Computed values

Compound & Space group & Functional & Remark & Formation energy [eV per atom] \\
\hline
CrTiSiC3 & P3m1 & MS-PBEl & - & 0.13 \\
Nb3TiSi2Sn2 & P-6m2 & PBEsol & - & -0.31 \\
Cs3AlF6 (tricesium hexafluoroaluminate) & I4/mmm & PET-MAD-S 1.6 (machine-learned potential) & - & -3.37 \\
YbRh3B2 & P6/mmm & SG4 & - & -0.77 \\
BaLiSeF & P4/nmm & WC & - & -2.47 \\
NbMoB & Cmcm & PET-OMat-S (machine-learned potential) & - & -0.50 \\
NbIr4Al & F-43m & HSE06 & - & -0.15 \\
Mn2Mo2Cr3Ru & Pmmm & PBEsol & doubtful & 0.12 \\
NbMoSe4 & P-3m1 & r2SCAN+rVV10 & - & -0.86 \\
Pt3Pd4Ge4 & P3m1 & PET-OMat-S (machine-learned potential) & - & -0.37 \\
TaW3Se8 & Pmm2 & rev-vdW-DF2 & - & -0.61 \\
CaCuTe2 & P4/mmm & WC & - & -0.55 \\
Sn3Mo2SSe9 & P3m1 & TM & doubtful: it includes the strain energy of another functional's geometry & -0.38 \\
ordered K0.75Na0.25NbO3 & Im-3m & AM05 & doubtful: it includes the strain energy of another functional's geometry & -2.48 \\
HfMoW2O10 & Cm & PBEsol & - & -2.39 \\
PdNi7Ge4 & P-3m1 & optB88-vdW & doubtful: it includes the strain energy of another functional's geometry & -0.24 \\
Zr3CN2 & P-6m2 & PET-OMat-S (machine-learned potential) & - & -1.42 \\
Al6As5Sb & Pm & LDA & - & -0.39 \\
SnPb2O4 & Pmc21 & MS2 & doubtful: it includes the strain energy of another functional's geometry & -1.22 \\
Hg4Cd3Se2Te5 & R3m & PET-OMAD-S (machine-learned potential) & - & -0.26 \\
Hf3P4 & C2/m & PET-MAD-S 1.6 (machine-learned potential) & - & -1.18 \\
CaYCo2Al & Imm2 & PBEsol & - & -0.20 \\
CaAu4Hg2 & I4/mmm & PET-OMAD-S (machine-learned potential) & - & -0.30 \\
YRh2GaGe & P4/nmm & rVV10 & doubtful: it includes the strain energy of another functional's geometry & -0.79 \\
ordered Mg0.25Cd0.25Zn0.5Te & I-4m2 & r²SCAN & - & -0.43 \\
CaY2Au2AgIn3 & Cm & r²SCAN & - & -0.74 \\
Sr2Pd3Ag4 & Fmmm & HSE06 & - & -0.43 \\
WNi7 & P-6m2 & MACE-MPA-0 (machine-learned potential) & - & -0.02 \\
AuInSn4 & I-4m2 & BEEF-vdW & - & 0.04 \\
SrCu4Sb4 & I4/m & GAM & doubtful: it includes the strain energy of another functional's geometry & 0.18 \\
C20H10N4S2 & P-1 & HSE06+D3(BJ) & doubtful: it includes the strain energy of another functional's geometry & 0.10 \\
BaVMnP2 & I-4m2 & HSE06 & doubtful: it includes the strain energy of another functional's geometry & -0.94 \\